DFT results

## gas-phase electron–RhHCl collision process yielding the RhH⁺ fragment ion, a neutral Cl atom and 2 free electrons
r2SCAN-D4//ωB97X-D3(BJ) results
remark: not checked against measurements
thermochemical threshold energy at 0 K: 11.99 eV

## polar orthorhombic (Pca21) HfO2 with La on 12.5% of the cation sites and compensating vacancies on 3.12% of the O sites, (001) film at -2% biaxial strain, one quasi-random Hf28La4O62 cell
r²SCAN results
remark: not checked against measurements; the polar phase is strongly distorted
mean static permittivity (at fixed strain): 23.7
static permittivity normal to the film (at fixed strain): 25.7
mean optical permittivity: 4.67
static permittivity along the long axis a (at fixed strain): 22.0
static permittivity along b (at fixed strain): 23.4
static permittivity along the polar axis c (at fixed strain): 25.7